crystal, space group, case, functional, remark, result
amorphous In-Ga-Zn-O (In:Ga:Zn = 1:2:1), -, "O atom (neighbours Ga at 1.82 Å (which has 4 O), Ga at 1.88 Å (4 O), Zn at 2.03 Å (5 O); 3.13 Å from the defect) at an O vacancy (charge 0; the missing O was bonded to 2 Ga and 1 Zn; nearest metals Ga at 1.6 Å, Ga at 1.9 Å, Zn at 2.6 Å, Ga at 3.0 Å and Ga at 3.1 Å)", HSE06 ΔSCF on r2SCAN geometries, not checked against measurements; a learned potential made the glass, "O 1s chemical shift in binding energy, referenced to the average of all O sites in the defect-free film 0.17 eV"
uncovered (110) face of tungsten, -, "O atom (bonded to C and Si, and to 2 W of the surface) of intact adsorbed Si(OEt)4, adsorbate coverage of 0.88 per nm²", RPBE ΔSCF on r2SCAN+rVV10 geometries, "not checked against measurements; partly dissociated, with a bond stretched by over 18%; at best metastable, as a reacted form is lower", "core-level O 1s binding-energy shift (relative to O bonded to C and Si in gaseous Si(OEt)4, after adding the adsorbate-free surface's work function) -0.56 eV"
a-In-Ga-O (cation ratio In:Ga = 2:1), -, "O atom (of a hydroxyl; neighbours Ga at 2.09 Å (which has 6 O), In at 2.14 Å (4 O), In at 2.26 Å (6 O); H at 0.990 Å; 0.99 Å from the defect) at two interstitial H from a split H2 (charge 0; as one H on metal and a hydroxyl; the metals nearest to either H are In at 1.8 Å, Ga at 2.6 Å, In at 2.7 Å, In at 2.7 Å and In at 2.8 Å)", LAK ΔSCF on r2SCAN geometries, a learned potential made the glass, "O 1s chemical shift in binding energy, referenced to the average of all O sites in the defect-free film 1.85 eV"
a-HfO2/a-InGaZnO4 stack, -, O atom (bonded to 3 Hf at 2.06 to 2.24 Å; 1.9 Å into the amorphous HfO2 from the interface) in a stack, HSE06 ΔSCF, atoms' shifts narrowly missed their lab check; one small model of the interface, "O 1s core-electron binding energy shift (ΔCEBE), with the a-HfO2 interior average set to zero 0.32 eV"
a-Al2O3/a-In3GaZn2O8 stack, -, O atom (bonded to 3 Al at 1.74 to 1.84 Å; 2.9 Å from the defect's centre; 1.6 Å into the amorphous Al2O3 from the interface) at an O vacancy with added 2 F (charge 0; 0.7 Å into the amorphous In3GaZn2O8 from the interface) in a stack, PBEsol ΔSCF on HSE06 geometries, atoms' shifts narrowly missed their lab check; one small model of the interface, O 1s XPS peak shift toward higher binding energy from the average position inside the amorphous Al2O3 before the defect is introduced 0.07 eV; initial-state contribution to the O 1s core-level shift relative to the mean line position inside defect-free amorphous Al2O3 -0.07 eV; core-hole relaxation contribution to the O 1s chemical shift vs. the defect-free a-Al2O3 interior average 0.14 eV
amorphous In-Ga-Zn-O (In:Ga:Zn = 1:4:1), -, "O atom (neighbours Ga at 1.82 Å (which has 4 O), Ga at 1.85 Å (4 O), Zn at 2.22 Å (5 O)), quenched sample no. 5, free of defects", HSE06 ΔSCF on r2SCAN geometries, not checked against measurements; a learned potential made the glass, "O 1s chemical shift in binding energy, referenced to the average of all O sites in the defect-free film 0.36 eV"
a-SiO2/a-InGaZnO4 stack, -, "O atom (bonded to 1 N at 1.47 Å, 1 Ga at 1.93 Å and 1 In at 2.25 Å; bonded to the added N; 1.6 Å into the amorphous InGaZnO4 from the interface) at an O vacancy with added N (charge +1; 0.3 Å into the amorphous InGaZnO4 from the interface) in a stack", PBEsol ΔSCF on HSE06 geometries, atoms' shifts narrowly missed their lab check; one small model of the interface; includes a wider rearrangement of the stack, O 1s chemical shift relative to the same atom in the absence of the defect 1.72 eV; initial-state contribution to the O 1s core-level shift relative to the same atom without the defect 1.46 eV; final-state component of the O 1s CLS vs. the same atom in the defect-free cell 0.26 eV
HfZrO4, Pc, "La on Hf's site next to interstitial H, polar orthorhombic phase, Hf and Zr in alternate (001) planes, charge -2, atom: O with 2 Zr at 2.07 to 2.29 Å, 1 Hf at 2.14 Å, 1 La at 2.31 Å and 2 O at 2.38 to 2.39 Å, 2.2 Å from the defect", PBEsol ΔSCF on r2SCAN geometries, such values missed their lab check, O 1s binding energy shift with respect to the corresponding site in the pristine bulk -0.31 eV; O 1s core-level shift with respect to the site-averaged pristine bulk value -0.54 eV
amorphous In-Ga-Zn-O (In:Ga:Zn = 5:1:3), -, "O atom (of a hydroxyl; neighbours Zn at 2.02 Å (which has 5 O), In at 2.17 Å (5 O), In at 2.54 Å (6 O); H at 1.007 Å; 1.01 Å from the defect) at interstitial H (charge -1; as a hydroxyl; nearest metals Zn at 2.3 Å, In at 2.6 Å, Ga at 2.8 Å, In at 2.9 Å and Zn at 3.0 Å)", r2SCAN ΔSCF, "a learned potential made the glass; it may ionize in a larger cell; metals trap two of the electrons, and in HSE06 such forms are almost never as stable as charge +1; without the cell's charged background, about 0.2 eV higher per unit of positive charge", "O 1s chemical shift in binding energy, referenced to the average of all O sites in the defect-free film 0.98 eV"
a-Al2O3/a-InGaZnO4 stack, -, "O atom (bonded to 1 Fe at 1.81 Å, 1 Al at 1.88 Å and 1 Ga at 2.08 Å; bonded to the added Fe; 0.7 Å into the amorphous InGaZnO4 from the interface) at Fe on Ga's site with added H (charge +1; spin moment 5 μB; 1.6 Å into the amorphous InGaZnO4 from the interface) in a stack", r2SCAN ΔSCF on HSE06 geometries, atoms' shifts narrowly missed their lab check; one small model of the interface; the mean of any spin-split line, O 1s chemical shift relative to the same atom in the absence of the defect 0.11 eV
HfO2/SiO2 on Si0.75Ge0.25(001) strained to Si, -, O atom (bonded to 1 Si at 1.57 Å and 1 Hf at 2.10 Å with an angle of 139°; 2.6 Å from the defect's centre; 1.8 Å into the amorphous SiO2 from the SiO2/HfO2 interface nearest the channel's lower face) at interstitial H (charge -1; 2.0 Å into the amorphous SiO2 from the Si0.75Ge0.25/SiO2 interface at the channel's lower face) in a stack, HSE06 ΔSCF, atoms' shifts narrowly missed their lab check; one small model of the interface; the alloy is an ordered stand-in; atoms move off their sites, O 1s chemical shift relative to the same atom in the absence of the defect -2.38 eV
SiO2/4H-SiC(1-100) interface, -, O atom (bonded to 2 Si at 1.64 Å with an angle of 137°; 3.6 Å from the defect's centre; 4.7 Å into the amorphous SiO2 from the other interface) at interstitial C (charge 0; 5.7 Å into the amorphous SiO2 from the interface) in a stack, PBEsol ΔSCF on HSE06 geometries, atoms' shifts narrowly missed their lab check; one small model of the interface, O 1s chemical shift relative to the same atom in the absence of the defect -0.14 eV; initial-state contribution to the O 1s core-level shift relative to the same atom without the defect -0.10 eV; final-state component of the O 1s CLS vs. the same atom in the defect-free cell -0.04 eV
a-ZrO2/a-SiO2 stack, -, O atom (bonded to 3 Zr at 2.03 to 2.22 Å; 1.6 Å from the defect's centre; 1.9 Å into the amorphous ZrO2 from the interface) at an O vacancy (charge +2; 2.8 Å into the amorphous ZrO2 from the interface) in a stack, PBEsol ΔSCF on HSE06 geometries, atoms' shifts narrowly missed their lab check; one small model of the interface; includes a wider rearrangement of the stack; atoms move off their sites, O 1s chemical shift relative to the same atom in the absence of the defect 0.33 eV; initial-state contribution to the O 1s core-level shift relative to the same atom without the defect 0.46 eV; final-state component of the O 1s CLS vs. the same atom in the defect-free cell -0.13 eV
"hydroxyl-terminated monoclinic HfO2 (-111) (terminal OH: 2.3 nm⁻², bridging OH: 2.3 nm⁻², H2O: 2.3 nm⁻²)", -, "O atom (bonded to Mo, and to Hf of the surface) of intact adsorbed MoO2Cl2, adsorbate coverage of 0.76 per nm²", HSE06 ΔSCF on r2SCAN+rVV10 geometries, not checked against measurements; a bond of the surface opens, "EB(O 1s) − EB(O 1s, O bonded to Mo in MoO2Cl2 gas) -2.66 eV"
uncovered (0001) face of titanium, -, "O atom (in OH; bonded to H, and to 3 Ti of the surface) of the adsorbed product of the step H2O → OH* + H* (H2O dissociates at a bond to H), adsorbate coverage of 0.84 per nm²", PBEsol ΔSCF on r2SCAN+rVV10 geometries, not checked against measurements; the product may have lower forms, EB(O 1s) + Φ(adsorbate-free surface) − EB(O 1s of O bonded to 2 H in gas-phase H2O) -2.57 eV
non-crystalline HfO2 on top of a single WSe2 monolayer, -, O atom (bonded to 3 Hf at 1.99 to 2.18 Å; 3.2 Å from the defect's centre; 6.3 Å into the amorphous HfO2 from the other interface) at an O vacancy (charge +2; 6.4 Å into the amorphous HfO2 from the interface) in a stack, PBEsol ΔSCF on HSE06+D3(BJ) geometries, atoms' shifts narrowly missed their lab check; one small model of the interface; includes a wider rearrangement of the stack; an unsure alignment; atoms move off their sites; the defect has rebonded away from its first site, O 1s XPS peak shift toward higher binding energy from the average position inside the amorphous HfO2 before the defect is introduced 0.47 eV; initial-state contribution to the O 1s core-level shift relative to the mean line position inside defect-free amorphous HfO2 0.42 eV; core-hole relaxation contribution to the O 1s chemical shift vs. the defect-free a-HfO2 interior average 0.05 eV
a-In-Ga-O (cation ratio In:Ga = 1:1), -, "O atom (neighbours Ga at 1.94 Å (which has 5 O), Ga at 2.09 Å (6 O), In at 2.22 Å (5 O), In at 2.24 Å (6 O)), quenched sample no. 5, free of defects", HSE06 ΔSCF on r2SCAN geometries, not checked against measurements; a learned potential made the glass, "O 1s chemical shift in binding energy, referenced to the average of all O sites in the defect-free film 0.34 eV"
amorphous In-Ga-Zn-O (In:Ga:Zn = 3:2:1), -, "O atom (neighbours Ga at 1.88 Å (which has 4 O), Ga at 2.01 Å (5 O), In at 2.13 Å (5 O), In at 2.48 Å (5 O); 3.34 Å from the defect) at an O vacancy holding one H (charge +1; as H on metal; the missing O was bonded to 1 In, 1 Ga and 2 Zn; nearest metals In at 2.0 Å, Zn at 2.1 Å, Zn at 2.3 Å, Ga at 2.5 Å and In at 3.6 Å)", r2SCAN ΔSCF, "not checked against measurements; a learned potential made the glass; includes a lasting rearrangement of the glass; without the cell's charged background, about 0.2 eV higher per unit of positive charge", "O 1s chemical shift in binding energy, referenced to the average of all O sites in the defect-free film 0.90 eV"
amorphous In-Ga-Zn-O (In:Ga:Zn = 1:3:2), -, "O atom (neighbours Zn at 1.84 Å (which has 3 O), Ga at 1.94 Å (5 O), In at 2.19 Å (6 O); 2.63 Å from the defect) at interstitial H (charge -1; as H on metal; nearest metals Zn at 1.8 Å, In at 2.0 Å, Zn at 2.0 Å, Ga at 3.1 Å and Zn at 3.6 Å)", HSE06 ΔSCF on r2SCAN geometries, "not checked against measurements; a learned potential made the glass; usually not the lowest form at this charge; includes a lasting rearrangement of the glass; without the cell's charged background, about 0.2 eV higher per unit of positive charge", "O 1s chemical shift in binding energy, referenced to the average of all O sites in the defect-free film -1.03 eV"
clean (10-10) surface of β-Si3N4, -, "O atom (bonded to 2 H, and to Si of the surface) of intact adsorbed H2O, adsorbate coverage of 0.76 per nm²", r2SCAN ΔSCF on r2SCAN+rVV10 geometries, "not checked against measurements; less sure, as electrons probably drifted into a level that the hole pulls down", XPS chemical shift of O 1s vs. O bonded to 2 H in H2O(g) 3.14 eV; screening contribution to the O 1s binding energy shift with respect to O bound to 2 H atoms in gaseous H2O -1.96 eV
amorphous In-Ga-Zn-O (In:Ga:Zn = 2:1:1), -, "O atom (of a hydroxyl; neighbours Zn at 2.02 Å (which has 4 O), In at 2.11 Å (6 O); H at 0.973 Å; 0.97 Å from the defect) at interstitial H (charge -1; as a hydroxyl; nearest metals Zn at 2.6 Å, Ga at 2.7 Å, In at 2.7 Å, In at 2.7 Å and Zn at 3.1 Å)", LAK ΔSCF on r2SCAN geometries, "a learned potential made the glass; it may ionize in a larger cell; metals trap two of the electrons, and in HSE06 such forms are almost never as stable as charge +1; without the cell's charged background, about 0.2 eV higher per unit of positive charge", "O 1s chemical shift in binding energy, referenced to the average of all O sites in the defect-free film 0.69 eV"
amorphous In-Zn oxide (In:Zn = 2:1), -, "O atom (neighbours Zn at 1.86 Å (which has 4 O), In at 2.09 Å (5 O), In at 2.09 Å (6 O)), defect-free, quenched sample 6", HSE06 ΔSCF on r2SCAN geometries, not checked against measurements; a learned potential made the glass, "O 1s chemical shift in binding energy, referenced to the average of all O sites in the defect-free film -0.05 eV"
amorphous In-Ga-Zn-O (In:Ga:Zn = 1:3:6), -, "O atom (neighbours Ga at 1.90 Å (which has 4 O), Zn at 1.97 Å (4 O), Zn at 1.98 Å (4 O), Zn at 2.06 Å (3 O); 2.71 Å from the defect) at an O vacancy holding one H (charge +1; as H on metal; the missing O was bonded to 4 Zn; nearest metals Zn at 2.0 Å, Zn at 2.0 Å, Zn at 2.9 Å, Zn at 2.9 Å and Zn at 3.3 Å)", LAK ΔSCF on r2SCAN geometries, "not checked against measurements; a learned potential made the glass; without the cell's charged background, about 0.2 eV higher per unit of positive charge", "O 1s chemical shift in binding energy, referenced to the average of all O sites in the defect-free film 0.62 eV"
a-HfO2/a-InGa3Zn2O8 stack, -, O atom (bonded to 1 H at 0.97 Å and 2 Hf at 2.15 to 2.18 Å; bonded to the added H; 0.1 Å into the amorphous InGa3Zn2O8 from the interface) at an O vacancy with added 2 H (charge +4; 1.0 Å into the amorphous HfO2 from the interface) in a stack, r2SCAN ΔSCF on HSE06 geometries, atoms' shifts narrowly missed their lab check; one small model of the interface; includes a wider rearrangement of the stack; the passivant doesn't stay bonded at the defect, O 1s chemical shift relative to the same atom in the absence of the defect 2.57 eV
non-crystalline HfO2 confined between the (001) faces of two Ti3AlC electrodes, -, O atom (bonded to 1 Ti at 2.04 Å and 2 Hf at 2.04 to 2.08 Å; 2.4 Å from the defect's centre; 2.2 Å into the amorphous HfO2 from the electrode's outer plane) at interstitial H (0.9 Å outside the electrode's outer plane) in a stack, r2SCAN ΔSCF, atoms' shifts narrowly missed their lab check; one small model of the interface; the stack's own moments are left out; the shift's zero is unsure by a few tenths of an eV, O 1s binding energy minus its average over sites 3 to 5.5 Å from the metal in amorphous HfO2 without the defect -0.35 eV
amorphous-Al2O3/β-Ga2O3(-201) stack, -, O atom (bonded to 3 Al at 1.77 to 1.82 Å; 2.3 Å from the defect's centre; 2.8 Å into the amorphous Al2O3 from the interface) at an O vacancy (charge +1; spin moment 1 μB; 4.4 Å into the amorphous Al2O3 from the interface) in a stack, r2SCAN ΔSCF on HSE06 geometries, atoms' shifts narrowly missed their lab check; one small model of the interface; the glass has partly ordered; the mean of any spin-split line; includes this model's interface dipole, O 1s core-level shift (CLS) relative to the mean line inside the defect-free β-Ga2O3 1.26 eV
HfO2 on SiO2/Si(110), -, O atom (bonded to 3 Hf at 1.99 to 2.05 Å; 2.8 Å from the defect's centre; 1.5 Å into the amorphous HfO2 from the SiO2/HfO2 interface nearest the channel's upper face) at an O vacancy (charge 0; 0.9 Å into the amorphous HfO2 from the SiO2/HfO2 interface nearest the channel's upper face) in a stack, r2SCAN ΔSCF on HSE06 geometries, atoms' shifts narrowly missed their lab check; one small model of the interface; includes this model's interface dipole, O 1s core-level shift relative to the mean binding energy inside the defect-free amorphous SiO2 on the channel's upper face -1.75 eV
amorphous In-Ga-Zn oxide (In:Ga:Zn = 2:3:1), -, "O atom (neighbours Ga at 1.94 Å (which has 4 O), Zn at 2.05 Å (4 O), In at 2.20 Å (6 O), In at 2.22 Å (5 O); 2.48 Å from the defect) at an O vacancy holding one H (charge -1; as H on metal; the missing O was bonded to 1 In and 2 Ga; nearest metals In at 1.8 Å, Ga at 1.8 Å, Ga at 2.4 Å, Zn at 2.8 Å and In at 2.9 Å)", HSE06 ΔSCF on r2SCAN geometries, "not checked against measurements; a learned potential made the glass; metals trap two of the electrons, and in HSE06 such forms are almost never as stable as charge +1; without the cell's charged background, about 0.2 eV higher per unit of positive charge", "O 1s chemical shift in binding energy, referenced to the average of all O sites in the defect-free film -0.69 eV"
SiO2 film on the Si(111) substrate, -, O atom (bonded to 1 H at 0.96 Å and 1 Si at 1.61 Å with an angle of 115°; 3.1 Å from the defect's centre; 4.5 Å into the amorphous SiO2 from the interface) at a Si dangling bond (backed by two O and one Si) with added F (charge 0; 1.6 Å into the amorphous SiO2 from the interface) in a stack, r2SCAN ΔSCF on HSE06 geometries, atoms' shifts narrowly missed their lab check; one small model of the interface, O 1s XPS peak shift toward higher binding energy from the average position inside the amorphous SiO2 before the defect is introduced -0.03 eV
a-HfO2/a-In3GaZn2O8 stack, -, O atom (bonded to 3 In at 2.16 to 2.39 Å and 1 Hf at 2.19 Å; 4.6 Å from the defect's centre; 1.1 Å into the amorphous In3GaZn2O8 from the interface) at an O vacancy (charge 0; 0.5 Å into the amorphous In3GaZn2O8 from the interface) in a stack, r2SCAN ΔSCF on HSE06 geometries, atoms' shifts narrowly missed their lab check; one small model of the interface, O 1s XPS peak shift toward higher binding energy from the average position inside the amorphous In3GaZn2O8 before the defect is introduced 0.12 eV
low-density a-InGaZnO4 (ρ = 5.53 g/cm³), -, hydroxyl's O at interstitial H (charge +1), r2SCAN ΔSCF, "a learned potential made the glass; without the cell's charged background, about 0.2 eV higher per unit of positive charge; some sites aren't minima in HSE06; some sites include a lasting rearrangement of the glass", "mean shift in O 1s core-electron binding energy (ΔCEBE) across 37 sites, measured from the oxygen average in the defect-free film 1.54 eV; O 1s BE shift vs. the defect-free film's O mean (lowest of 37 sites) 0.62 eV; highest O 1s core-level shift among 37 sites, relative to the mean O 1s binding energy of the defect-free film 2.58 eV; ΔBE(O 1s) vs. the defect-free film's O mean, avg. of the 7 sites bonded to 1 Ga + 2 Zn 1.90 eV; mean O 1s core-level binding-energy shift over the 6 sites bonded to 2 In (relative to the O mean in the defect-free film) 1.27 eV"
amorphous In-Ga-Zn-O (In:Ga:Zn = 2:1:2), -, "O atom (neighbours Ga at 1.84 Å (which has 4 O), Zn at 2.02 Å (5 O), Zn at 2.04 Å (4 O); 2.44 Å from the defect) at interstitial H (charge -1; as H on metal; nearest metals Zn at 1.7 Å, Ga at 2.0 Å, Zn at 2.0 Å, Ga at 3.1 Å and Zn at 3.2 Å)", r2SCAN ΔSCF, "not checked against measurements; a learned potential made the glass; usually not the lowest form at this charge; without the cell's charged background, about 0.2 eV higher per unit of positive charge", "O 1s chemical shift in binding energy, referenced to the average of all O sites in the defect-free film -0.66 eV"